Simulation summary

Crystal & Symmetry & Case & Functional & Remark & Result \\
\hline
AgBF4 & Pnma & (100) surface, ending in F over Ag & DFT (r2SCAN) & - & surface energy γ 0.28 J/m² \\
CdSiAsP & I212121 & P on As's site, in the growth that favours it most & r²SCAN with HSE06 band edges & - & formation energy (EF = Eg/2) -0.04 eV \\
GeHf₃O₈ & #121 & point defect Al(Ge) & r²SCAN with HSE06 band edges & - & no-phonon line energy for electron trapping by the defect in charge state 0 5.49 eV; lattice relaxation energy for electron capture by the 0 charge state 1.74 eV; ⟨ħω⟩ (e⁻ capture, initial q = 0) 49 meV; Huang–Rhys factor S (lower bound, electron capture, q = 0) 35.3; classical electron capture barrier ΔEb (initial charge 0) 2.01 eV; photoluminescence peak energy for radiative recombination of a conduction-band electron with the defect in charge state 0 3.75 eV \\
barium trisulfide & #113 & point defect N(S), site 4e at 0.18 0.68 0.48 & r²SCAN+rVV10 with HSE06 band edges & - & ZPL position for hole capture by a center of charge -1 1.74 eV; reorganisation energy λ for hole capture by a centre of charge -1 0.51 eV; mean phonon energy ħω for hole capture at q = -1 43 meV; HR factor S, lower limit (h⁺ capture, charge state -1) 11.9; classical hole capture barrier (q = -1) 0.72 eV; emission maximum assuming radiative hole capture by a center of charge -1 1.22 eV \\
AgIn₂PSe₂ & #119 & point defect Hᵢ, in the growth that favours it most & r²SCAN+rVV10 with HSE06 band edges & - & ΔEf(q = +1) with the Fermi energy at the VBM 0.79 eV; ΔEf(q = 0) with the Fermi energy at the VBM 1.64 eV; ΔEf(q = -1) with the Fermi energy at the VBM 2.81 eV \\
As₂MgSr₂ & #36 & point defect Pm(Sr), site 4a at 0 0.04 0, in the growth that favours it most & r²SCAN+rVV10 with HSE06 band edges & - & formation energy (EF = Eg/2) 0.18 eV \\
CdHgTe₂ & #115 & Cdᵢ diffusion, ion charge: 2, path: the easiest that leads in all three directions & r²SCAN+rVV10 on a learned potential's paths & - & migration energy for three-dimensional diffusion 0.51 eV \\
hexagonal lanthanum oxide & #164 & point defect Ge(La) & hybrid DFT (HSE06) & - & metastable E(−2/−3) - E_VBM 4.19 eV; metastable E_CBM - E(−2/−3) 1.11 eV \\
Ba₂F₂Te (101) & #139 & top layer a half-occupied layer of Te, then F & r²SCAN+rVV10 & - & theoretical surface bandgap Eg 2.08 eV \\
Al₄Ba₇Ge₉ (111) & #42 & top layer Ge, then Ge and Ge and, on the other side, top layer BaGe, then Ge & DFT (r2SCAN) & - & average surface energy of the two slab faces 0.59 J/m²; mean surface stress (fxx + fyy)/2 (tension positive) 0.4 N/m \\
luzonite-type As₄Ga₃In & - & point defect Gaᵢ & r²SCAN+rVV10 with HSE06 band edges & further charges may be stable & no. of unpaired electrons for defect charge +2 1; no. of unpaired electrons for defect charge +1 0.00 \\
α-V2O5 & Pmmn & O vacancy, site 4e at 0.25 0.1 0.49 & r²SCAN+rVV10 with HSE06 band edges & further charges may be stable & PL band width W(300 K) for hole capture by the +1 state 0.59 eV \\
wurtzite gallium nitride & #186 & Mg(Ga)-Li(Ga) associate & hybrid DFT (HSE06) & shallow levels aren't counted & lowest stable charge state -3 e \\
corundum-type Mg₄Nb₂O₉ & - & point defect W(Nb) & r²SCAN with HSE06 band edges & - & no. of unpaired electrons for defect charge +1 0.00; no. of unpaired electrons for defect charge 0 1; no. of unpaired electrons for defect charge -1 0.00 \\
MgZnSi2P4 & I-4 & (001) surface, ending in half a plane of MgSi over 2 P, from the bulk band edges & DFT (r2SCAN) & - & ionization potential (IP) 4.75 eV \\
stannite copper cadmium tin selenide & - & point defect Tb(Cd), in the growth that favours it most & r²SCAN with HSE06 band edges & - & formation energy (EF = Eg/2) 0.98 eV \\